Calculated properties

When Pr₂Ti₃O₈Cl₂ [Pbcn, #60] is calculated with r2SCAN, the number of 5d electrons per praseodymium atom in filled states is 1.2, the mean energy of the filled praseodymium 5d states measured from the valence band edge is -2.37 eV, the number of 3d electrons per titanium atom in filled states is 2.0, the mean energy of the filled titanium 3d states measured from the valence band edge is -2.81 eV, the number of 2p electrons per oxygen atom in filled states is 4.9 and the mean energy of the filled oxygen 2p states measured from the valence band edge is -1.98 eV.

When ordered V₃Ga₀.₅Al₀.₅ [Amm2, #38] is calculated with r2SCAN, the number of 3d electrons per vanadium atom in filled states is 4.0, the centroid of the occupied V 3d PDOS (EF = 0) is -1.46 eV, the number of 4s electrons per gallium atom in filled states is 1.2, the centroid of the occupied Ga 4s PDOS (EF = 0) is -7.15 eV, the number of 4p electrons per gallium atom in filled states is 2.7 and the centroid of the occupied Ga 4p PDOS (EF = 0) is -2.80 eV.

We ran r2SCAN on RhSbSe₃ [Pnma, #62] and found that its number of 4d electrons per rhodium atom in filled states is 8.0, its mean energy of the filled rhodium 4d states measured from the valence band edge is -2.51 eV, its number of 5s electrons per antimony atom in filled states is 1.9, its mean energy of the filled antimony 5s states measured from the valence band edge is -8.81 eV, its number of 5p electrons per antimony atom in filled states is 2.6 and its number of 4p electrons per selenium atom in filled states is 4.3.

We ran r2SCAN on Y4Fe3Al16 [P4/mmm] and found that its number of 4d electrons per yttrium atom in filled states is 2.6, its centroid of the occupied Y 4d PDOS (EF = 0) is -2.47 eV, its number of 3d electrons per iron atom in filled states is 7.0, its centroid of the occupied Fe 3d PDOS (EF = 0) is -2.13 eV, its number of 3p electrons per aluminum atom in filled states is 2.1 and its centroid of the occupied Al 3p PDOS (EF = 0) is -3.20 eV.

We ran r2SCAN on CaAu₂F₈ [Pnnm, #58] and found that its number of 5d electrons per gold atom in filled states is 8.6, its mean energy of the filled gold 5d states measured from the valence band edge is -2.47 eV, its number of 2p electrons per fluorine atom in filled states is 5.6 and its mean energy of the filled fluorine 2p states measured from the valence band edge is -2.60 eV.

We ran r2SCAN on CaPa₂MoO₈ [Cmmm, #65] and found that its number of 6d electrons per protactinium atom in filled states is 1.5, its mean energy of the filled protactinium 6d states measured from the valence band edge is -5.32 eV, its number of 5f electrons per protactinium atom in filled states is 1.5, its mean energy of the filled protactinium 5f states measured from the valence band edge is -3.98 eV, its number of 4d electrons per molybdenum atom in filled states is 3.7 and its mean energy of the filled molybdenum 4d states measured from the valence band edge is -3.83 eV.

When ordered PbZr₀.₇₅Ti₀.₂₅O₃ [I4mm, #107] is calculated with r2SCAN, the number of 6s electrons per lead atom in filled states is 1.8, the mean energy of the filled lead 6s states measured from the valence band edge is -5.70 eV, the number of 6p electrons per lead atom in filled states is 0.9, the mean energy of the filled lead 6p states measured from the valence band edge is -3.07 eV, the number of 4d electrons per zirconium atom in filled states is 1.8 and the mean energy of the filled zirconium 4d states measured from the valence band edge is -3.38 eV.

When C₁₀H₁₀Br₂O₆ [Cc, #9] is calculated with r²SCAN+rVV10, the number of 4p electrons per bromine atom in filled states is 5.0 and the mean energy of the filled bromine 4p states measured from the valence band edge is -2.09 eV.